Q: What does PBE+D3(BJ) give for a 2D form of InSe?
A: The electron affinity χ is 4.4 eV.

Task: estimate the revPBE+D3(BJ) result for a 2D form of BiSbSe2Te (2L, parallel, top-layer Se over bottom-layer Te).
Answer: electron affinity χ 4.5 eV

Task: estimate the LDA result for a 2D form of ScBiSe2Te (remark: doubtful).
Answer: electron affinity χ 5.0 eV

Q: What does vdW-DF give for a sheet of MoSe2 (two layers, turned 180°, Se over a hollow)?
A: The electron affinity χ is 4.1 eV.